| Crystal | Case | Theory | Remark | Bader charge QB (reacting N, TS) [e] | Bader charge QB (reacting Si, TS) [e] | Bader charge QB (reacting F, TS) [e] | Bader charge QB (reacting H, TS) [e] |
|---|---|---|---|---|---|---|---|
| clean (10-10) face of beta-Si3N4 | etch step *NH + HF(g) → F (on 1 Si) + *NH-H (HF splitting its H-F bond; once the site has reacted with 1 HF), computational cell spanning 1.32 nm² in the surface plane | r2SCAN+rVV10 | the surface is metastable, as it has a lower form; charges from the smooth valence density | -1.98 | 3.13 | -0.81 | 0.74 |